Compound & System & Theory & Remark & ¹⁷O quadrupole coupling constant (C_Q) [MHz] \\
\hline
InGaZnO$_4$ (amorphous, quench rate = 3 K/ps) & O atom (bonded to 1 In, 1 Ga and 2 Zn; to 1 In, 1 Ga and 1 Zn without the defect; 2.53 Å from the defect) at interstitial H (charge -1; as a hydroxyl; nearest metals Zn at 2.3 Å, Zn at 2.5 Å, In at 2.6 Å, In at 2.6 Å and Ga at 3.0 Å) & HSE06 on r2SCAN geometries & such values missed their lab check; a learned potential made the glass; it may ionize in a larger cell; metals trap two of the electrons, and in HSE06 such forms are almost never as stable as charge +1 & -2.20 \\